| compound | space group | case | theory | result |
|---|---|---|---|---|
| HfCuAg | No. 107 | using the HfAuAg cell parameters | r2SCAN | density of states within about 0.2 eV of the Fermi level 0.553 states/eV per atom; mean Fermi velocity 2.435 10⁵ m/s; Drude plasma energy (mean over directions) 2.641 eV; Drude plasma energy (in the basal plane) 2.760 eV; Drude plasma energy (along c) 2.383 eV; resistivity times mean free path, ρλ (mean over directions) 23.40 10⁻¹⁶ Ω m² |
| AlGa2Ge | No. 123 | - | PBEsol+D3(BJ) | density of states within about 0.2 eV of the Fermi level 0.369 states/eV per atom |
| ScLaPt2Al2 | No. 164 | at 4 GPa | HISS | density of states within about 0.2 eV of the Fermi level 0.432 states/eV per atom |
| AgPtCu | No. 129 | using the CoPtCu cell parameters | optB88-vdW | density of states within about 0.2 eV of the Fermi level 0.339 states/eV per atom |
| HfTiSi | P4/nmm | +2.4% uniaxial strain along [110], other dimensions held | r2SCAN+SOC | density of states within about 0.2 eV of the Fermi level 0.783 states/eV per atom; energy relative to the unstrained cell 7.279 meV/atom; uniaxial stress, positive in tension 5.677 GPa |
| Ni6Te3Se | R3 | on the lattice of Pd6Te3Se | PBEsol | density of states within about 0.2 eV of the Fermi level 0.523 states/eV per atom |
| ZnMoN2 | P63mc | +1% biaxial strain in the (10-10) plane | optB86b-vdW | density of states within about 0.2 eV of the Fermi level 0.037 states/eV per atom |
| Ge4SnC3 | P3m1 | - | GFN1-xTB (tight binding) | density of states within about 0.2 eV of the Fermi level 0.133 states/eV per atom; shear modulus (Hill average) 44.64 GPa; Young's modulus (Hill average) 117.7 GPa; elastic constant C11 164.3 GPa; elastic constant C12 71.51 GPa; elastic constant C13 66.97 GPa |
| HgNi | No. 221 | - | r2SCAN | density of states within about 0.2 eV of the Fermi level 0.594 states/eV per atom; mean Fermi velocity 5.666 10⁵ m/s |
| C3Ge3Si2 | No. 25 | - | PBEsol | density of states within about 0.2 eV of the Fermi level 0.163 states/eV per atom |
| Ni2Ge (dinickel germanide) | No. 59 | - | LDA | density of states within about 0.2 eV of the Fermi level 0.414 states/eV per atom |
| Mg2LaZn2 | No. 139 | under biaxial strain of -2% in the (110) plane | r2SCAN+SOC | density of states within about 0.2 eV of the Fermi level 0.795 states/eV per atom; energy relative to the unstrained cell 5.987 meV/atom; mean in-plane stress, positive in tension -2.117 GPa |